GGA-PBEsol predicts that Li2BaCdSb2 [C2/m] (remark: doubtful: the cell is unstable against strain in DFT) has a C11 of 80.67 GPa, a C12 of 24.65 GPa, a C13 of 19.64 GPa, a C33 of 76.87 GPa and a C44 of 20.64 GPa.

SevenNet-0+D3(BJ) (machine-learned potential) gives LiAg3TiS4 [P-43m] a C11 of 42.10 GPa, a C12 of 27.91 GPa, a C44 of -7.86 GPa and a highest Gamma-point phonon wavenumber of the calculated cell of 354.6 1/cm.

PET-OMat-S (machine-learned potential) gives ZnPtAs [F-43m] a C11 of 117.2 GPa, a C12 of 117.5 GPa and a C44 of 11.62 GPa.

GGA-PBEsol gives RbLiHgTe [F-43m] (remark: doubtful: the cell is unstable against strain in DFT) a C11 of 34.64 GPa, a C12 of 13.03 GPa and a C44 of -30.49 GPa.